Computed values

a-Al2O3 (7.2 OH/nm²) bearing O-Co(CO)2* formed by O-H* + CpCo(CO)2 → O-Co(CO)2* + CpH, reaction Co(CO)2* + H2 → Co(CO)(H2)* + CO (with the co-reactant's H-H bond parted), cell footprint 1.11 nm² by r²SCAN+rVV10 (remark: one patch of a glass that a learned potential made; the slab has a lower form) => length of the new Co-H bond in the product 1.44 Å
methylated amorphous SiO2 (a model of SiOCH), with 2.8 Si-CH3 and 1.4 OH per nm², carrying the product of O-H* + CoCp2 → O-Co(C5H5)* + CpH, reaction Co(C5H5)* + H2 → CoH* + CpH, 1.45 nm² cell by r²SCAN+rVV10 (remark: one patch of a glass that a learned potential made; the precursor's own reaction is doubtful; the slab may have a lower form) => length of the new Co-H bond in the product 1.54 Å